{"formula": "transfer of the CH3NC(CH3)NCH2 ligand from adsorbed Rh(CH3NC(CH3)NCH2) to the Rh(111) surface, giving Rh* and CH3NC(CH3)NCH2*", "xc": "rev-vdW-DF2", "TS Rh···N distance (bond cleavage) [Å]": 2.91, "magnitude of the imaginary vibrational wavenumber at the saddle point, slab kept rigid [cm-1]": 63, "net Bader charge on the adsorbate in the activated complex [e]": -0.39, "ZPVE correction to the forward barrier height [eV]": -0.01}
{"formula": "SiO2(101) surface in the α-cristobalite phase with a silanol number of 4.9 OH/nm² (single silanols)", "case": "etch step (*O)3Si(SH) + HF(g) → (*O)2SiF(SH) + *OH (HF breaking the Si-O back bond), 1.63 nm² surface cell", "xc": "r²SCAN+rVV10", "vibrational zero-point correction to ΔE‡ with respect to the pre-reaction adsorption complex [eV]": -0.04, "ZPE correction to ETS (referenced to the separated reactants) [eV]": 0.03, "zero-point energy correction to the adsorption energy prior to reaction [eV]": 0.08, "ZPE correction to the reaction energy (separated reactants → product) [eV]": 0.10}
{"formula": "fragmentation of cyclo[CH(SiCl3)CHCHCHCH] into cyclopentadienyl and SiCl3 (all species adsorbed) on the (021) plane of C49-TiSi2 (Si termination, axes ordered a < c < b)", "xc": "rev-vdW-DF2", "remark": "not checked against measurements", "ΔE of reaction with adsorbates at infinite separation [eV]": -0.17}
{"formula": "gas-phase reaction Hf(MeCp)2(CH3)2 + B(OH)(OSiH3)2 → Hf(OB(OSiH3)2)(MeCp)2(CH3) + CH4", "case": "second reactant: a molecular model of boron's hydroxyl; surface modeled: silica", "xc": "ωB97X-D3(BJ)", "molar reaction entropy ΔrS at T = 298 K and p = 1 bar [J/(mol K)]": -48.8, "vibrational zero-point term in ΔrH [kJ mol⁻¹]": -0.8}